DFT results

Compound, Case, Theory, Remark, Result
clean Si(001)-(2×1) with rebonded SB steps, "reaction Si3H8(g) → SiH(SiH3)2* + H* (dissociative adsorption) at the two atoms of the upper terrace's last dimer (bare Si and bare Si), in-plane supercell area 4.73 nm²", transition-state theory on r²SCAN+rVV10, "this method missed its lab check on barriers; the steps were kept buckled, though a level form with spins is lower in some methods", "decadic logarithm of the rate per available site in 1/s, from the gas phase over the barrier, at 1 Torr and 400 °C 2.7; decadic logarithm of the rate per available site in 1/s, from the gas phase over the barrier, at 1 Torr and 600 °C 2.3; decadic logarithm of the rate per available site in 1/s, from the gas phase over the barrier, at 1 Torr and 800 °C 2.1; decadic logarithm of the rate per available site in 1/s, from the gas phase over the barrier, at 1 Torr and 1000 °C 2.0; log10 of the rate coefficient in s⁻¹ for crossing the barrier out of the adsorbed state at 400 °C 8.7; log10 of the rate coefficient in s⁻¹ for crossing the barrier out of the adsorbed state at 600 °C 9.6"
amorphous SiO2 surface bearing 4.1 OH per square nanometer, "etch step (*O)2SiF2 + MeOH(g) → (*O)SiF2(OCH3) + *OH (MeOH breaking the Si-O back bond; once the site has reacted with 1 HF), reacting Si: initial d(Si-F) = 1.57, 1.58 Å, d(Si-O) = 1.59, 1.61 Å, 1.61 Å bond broken, 1.45 nm² supercell", transition-state theory on RPBE//r²SCAN+rVV10, "r2SCAN+rVV10 missed its lab check on barriers; a higher saddle may lie on the way; one patch of a glass that a learned potential made; one site of one small amorphous model; the surface is metastable, as it has a lower form", log base 10 of the number of barrier crossings per second per open site from the gas at 250 °C and 1 Torr -11.1; log base 10 of the number of barrier crossings per second per open site from the gas at 600 °C and 1 Torr -5.9; common logarithm of the rate coefficient in s⁻¹ for crossing the barrier from the adsorbed state at 25 °C -15.0; common logarithm of the rate coefficient in s⁻¹ for crossing the barrier from the adsorbed state at 250 °C -3.5; common logarithm of the rate coefficient in s⁻¹ for crossing the barrier from the adsorbed state at 600 °C 2.6